When Sr3In2Ga2 (space group C2/m) is calculated with r2SCAN, the 44 component of the elastic stiffness tensor in Voigt notation is 34.6 GPa, the 55 component of the elastic stiffness tensor in Voigt notation is 31.0 GPa, the 66 component of the elastic stiffness tensor in Voigt notation is 13.8 GPa, the 15 component of the elastic stiffness tensor in Voigt notation is 2.4 GPa, the 25 component of the elastic stiffness tensor in Voigt notation is -2.1 GPa and the 35 component of the elastic stiffness tensor in Voigt notation is 10.1 GPa.

When triclinic O4Pb2Si (space group P-1, No. 2) is calculated with r2SCAN, the minimum silicon–oxygen bond distance d_min is 1.62 Å and the minimum lead–oxygen bond distance d_min is 2.20 Å.

We ran r2SCAN on tetragonal Cu2F8KTb (space group I422, No. 97) and found that its volume is 13.6 Å3/atom.

When rhombohedral Cu3Ni2Pd (space group R-3m, No. 166) is calculated with r2SCAN, the spontaneous magnetization is 0.19 T and the spin polarization at the Fermi level is -55 %.